DFT results

## Ti2Ir2ZnSn2 (I-42d), Zn vacancy
the study of a defect (r2SCAN, against HSE06's band edges) results
defect's formation energy in mid-gap, under the growth that favours it: -0.37 eV